Computed values

Task: estimate the r2SCAN+rVV10 result for Ba2CdThTe5 (Cmc21).
Answer: volume per atom 36.8 Å3/atom

Q: What does r2SCAN give for CrFe2Ni (Cmm2, #35)?
A: The Cr magnetic moment is -0.30 μB and the Ni magnetic moment is 0.48 μB.

Q: What does r2SCAN+U give for U2Cm3O10 (Cm, #8)?
A: The conduction-band effective mass at 3° from the normal to the (001) plane is 4.6 m₀ and the electron mass parallel to the b-axis is 5.0 m₀.

Task: estimate the r2SCAN result for AsPZr (Pnma, #62).
Answer: volume per atom 18.1 Å3/atom

Q: What does r2SCAN+rVV10 give for Cl3GaSn (R-3, #148)?
A: The principal component of the electric field gradient at the chlorine site is 8.41 ×10²¹ V/m², the Cl-site field-gradient asymmetry parameter is 0.55, the modulus of the chlorine nuclear quadrupole coupling e²Qq/h is 16.6 MHz and the highest NQR transition frequency for Cl is 8.71 MHz.

Task: estimate the r2SCAN result for CdCl2OPb (P21/c, #14).
Answer: C11 57.2 GPa, C12 21.5 GPa, C13 22.2 GPa, C22 41.0 GPa, C23 14.2 GPa and C33 69.1 GPa

Task: estimate the r2SCAN result for AuLa3Mg3Tl2 (P-62m, #189).
Answer: bare Drude plasma energy 2.44 eV, unscreened plasma energy (minimum over polarisation directions) 1.81 eV, ħω of the lowest plasmon 11.10 eV, LSPR quality factor −ε′/ε″ (λ = 633 nm) 0.25, α_s (opaque sample) 43 % and T_lum (film thickness 10 nm) 26 %

Task: estimate the r2SCAN result for AuScZn (Immm, #71).
Answer: Sc 3d PDOS per atom integrated over occupied states 2.0, mean energy of the filled scandium 3d states measured from the Fermi level -2.06 eV, Au 5d PDOS per atom integrated over occupied states 9.6, mean energy of the filled gold 5d states measured from the Fermi level -5.04 eV, Zn 3d PDOS per atom integrated over occupied states 10 and mean energy of the filled zinc 3d states measured from the Fermi level -7.41 eV

Q: What does r2SCAN+rVV10 shifted to the HSE06 gap give for Cl6Li2RbSc (R-3, #148)?
A: The optical absorption edge at 1 μm⁻¹ (direct transitions only) is 5.79 eV, the computed optical absorption onset relative to E_g is 0.10 eV, the optical absorption edge at 10 μm⁻¹ (direct transitions only) is 5.86 eV, the direct-transition absorption coefficient α(589 nm) is 0.00 per μm and the ideal PCE at 0.5 μm absorber thickness (direct transitions only) is 0.0 %.

Q: What does r2SCAN give for LaP2Ru (P21/m, #11)?
A: The absorption cross section per unit volume of a small sphere in water from 400 to 700 nm is 15 μm²/μm³ and the absorption cross section per unit volume of a small sphere in water from 700 to 1350 nm is 4.8 μm²/μm³.

Q: What does HSE06 give for CeLi2PaSe4 (P2/m, #10)?
A: The computed electronic band gap is 0.00 eV.

Q: What does r2SCAN give for Ba4Bi3O12Sr (Im-3m, #229)?
A: The incompressibility is 111 GPa.